Compound & Symmetry & System & Theory & Remark & Result \\
\hline
wurtzite GaN & P6_3mc & vacancy–B complex (V_Ga–B_Ga), charge 0, C1 symmetry, local vibrational mode: the 3rd highest of 6, in a phonon gap & PBEsol at r2SCAN's lattice & its lab check passed, but had no case like this; the ground state's spin is unsure & harmonic frequency ω 471 cm⁻¹ \\
hydroxylated α-Al2O3(0001) (15.3 bridging OH/nm²) & - & band of the umbrella of CH3 bonded to Si (2 modes per cell) at the reacting site after the step O-H* + O-SiMe2(NMe2)* → (O)2SiMe2* + HNMe2 (earlier: SiMe2(NMe2)2 binds at O-H and loses NMe2 as HNMe2), cell area 1.4 nm² & rev-vdW-DF2 & such values missed their lab check in r2SCAN+rVV10; the product may have lower forms & intensity-weighted harmonic frequency ΣI_iω_i/ΣI_i 1230 cm⁻¹ \\